In$_3$GaN$_3$As (Pm), Cd replacing In (Cd$_{In}$) (next to 3 N), 16.7% Cd doping
functional: WC
density of states within about 0.4 eV of the Fermi energy: 0.098 states/eV per atom